First-principles data

InV$_5$O$_{12}$ (C2/c, No. 15) by r2SCAN+U (remark: not an altermagnet, but too close in energy to one to be ranked) → spin polarisation of a current along its best direction 0.00 %, largest altermagnetic splitting 0.00 eV, mean altermagnetic splitting 0.000 eV
FeSbAs (Pmn2$_1$, No. 31) by DFT-r2SCAN → spin polarisation of a current along its best direction 9 %, largest altermagnetic splitting 0.39 eV, mean altermagnetic splitting 0.064 eV, lead of the best altermagnetic order over the best other 6.1 meV per magnetic atom
Er$_2$FeNiC$_2$ (P4$_2$/mmc, No. 131) by DFT-r2SCAN → spin polarisation of a current along its best direction 62 %, largest altermagnetic splitting 0.88 eV, mean altermagnetic splitting 0.115 eV, lead of the best altermagnetic order over the best other 5.2 meV per magnetic atom
LuVO$_3$ perovskite by r2SCAN+U (remark: not an altermagnet) → spin polarisation of a current along its best direction 0.00 %, largest altermagnetic splitting 0.00 eV, mean altermagnetic splitting 0.000 eV
V$_3$O$_4$ (C2/c, No. 15) by r2SCAN+U (remark: not an altermagnet) → spin polarisation of a current along its best direction 0.00 %, largest altermagnetic splitting 0.00 eV, mean altermagnetic splitting 0.000 eV
Sc3MoN4 (P2/c) by DFT-r2SCAN (remark: not an altermagnet) → spin polarisation of a current along its best direction 0.00 %, largest altermagnetic splitting 0.00 eV, mean altermagnetic splitting 0.000 eV
Y$_2$Tc$_2$O$_7$ (Fd$\bar{3}$m, No. 227) by DFT-r2SCAN (remark: not an altermagnet) → spin polarisation of a current along its best direction 0.00 %, largest altermagnetic splitting 0.00 eV, mean altermagnetic splitting 0.000 eV
BaNd2CuO5 (P4/mbm) by DFT-r2SCAN → spin polarisation of a current along its best direction 0.00 %, largest altermagnetic splitting 0.00 eV, mean altermagnetic splitting 0.000 eV, lead of the best altermagnetic order over the best other -1.5 meV per magnetic atom
murdochite (PbCu$_6$O$_8$) by DFT-r2SCAN → spin polarisation of a current along its best direction 0.00 %, largest altermagnetic splitting 0.00 eV, mean altermagnetic splitting 0.000 eV, lead of the best altermagnetic order over the best other -0.9 meV per magnetic atom
SrMoN$_2$ (Pna2$_1$, No. 33) by DFT-r2SCAN (remark: not an altermagnet) → spin polarisation of a current along its best direction 0.00 %, largest altermagnetic splitting 0.00 eV, mean altermagnetic splitting 0.000 eV
CaYMnZrO6 (Cc) by DFT-r2SCAN (remark: not an altermagnet) → spin polarisation of a current along its best direction 0.00 %, largest altermagnetic splitting 0.00 eV, mean altermagnetic splitting 0.000 eV
Cd$_2$MnO$_4$ (Pbam, No. 55) by r2SCAN+U (remark: not an altermagnet, but too close in energy to one to be ranked) → spin polarisation of a current along its best direction 0.00 %, largest altermagnetic splitting 0.00 eV, mean altermagnetic splitting 0.000 eV
CuMoO3 (R-3c) by r2SCAN+U (remark: not an altermagnet) → spin polarisation of a current along its best direction 0.00 %, largest altermagnetic splitting 0.00 eV, mean altermagnetic splitting 0.000 eV
SrN2 (C2/c) by DFT-r2SCAN (remark: not an altermagnet) → spin polarisation of a current along its best direction 0.00 %, largest altermagnetic splitting 0.00 eV, mean altermagnetic splitting 0.000 eV
FeF$_3$ (iron trifluoride) (Fd$\bar{3}$m, No. 227) by r2SCAN+U → spin polarisation of a current along its best direction 0.00 %, largest altermagnetic splitting 0.00 eV, mean altermagnetic splitting 0.000 eV, lead of the best altermagnetic order over the best other 0.0 meV per magnetic atom
Ni$_5$GeO$_4$(BO$_3$)$_2$ (C2/c, No. 15) by r2SCAN+U → spin polarisation of a current along its best direction 0.00 %, largest altermagnetic splitting 0.00 eV, mean altermagnetic splitting 0.000 eV, lead of the best altermagnetic order over the best other -2.3 meV per magnetic atom
hcp Co (P63/mmc) by DFT-r2SCAN (remark: not an altermagnet) → spin polarisation of a current along its best direction 0.00 %, largest altermagnetic splitting 0.00 eV, mean altermagnetic splitting 0.000 eV
Li$_2$V$_3$O$_5$ (C2/m, No. 12) by r2SCAN+U → spin polarisation of a current along its best direction 0.00 %, largest altermagnetic splitting 0.00 eV, mean altermagnetic splitting 0.000 eV
ScVF$_6$ (Fm$\bar{3}$m, No. 225) by r2SCAN+U (remark: not an altermagnet) → spin polarisation of a current along its best direction 0.00 %, largest altermagnetic splitting 0.00 eV, mean altermagnetic splitting 0.000 eV
Gd3InO6 (R-3) by DFT-r2SCAN (remark: not an altermagnet) → spin polarisation of a current along its best direction 0.00 %, largest altermagnetic splitting 0.00 eV, mean altermagnetic splitting 0.000 eV
Cu$_2$MoO$_5$ (P$\bar{1}$, No. 2) by r2SCAN+U (remark: not an altermagnet) → spin polarisation of a current along its best direction 0.00 %, largest altermagnetic splitting 0.00 eV, mean altermagnetic splitting 0.000 eV
ScFeSi (Pnma, No. 62) by DFT-r2SCAN (remark: not an altermagnet, but too close in energy to one to be ranked) → spin polarisation of a current along its best direction 0.00 %, largest altermagnetic splitting 0.00 eV, mean altermagnetic splitting 0.000 eV
CuMoO$_4$ (copper(II) molybdate) (P2$_1$, No. 4) by r2SCAN+U (remark: not an altermagnet) → spin polarisation of a current along its best direction 0.00 %, largest altermagnetic splitting 0.00 eV, mean altermagnetic splitting 0.000 eV
NiVO(AsO$_4$) (Pnma, No. 62) by r2SCAN+U → spin polarisation of a current along its best direction 0.00 %, largest altermagnetic splitting 0.00 eV, mean altermagnetic splitting 0.000 eV, lead of the best altermagnetic order over the best other -1.2 meV per magnetic atom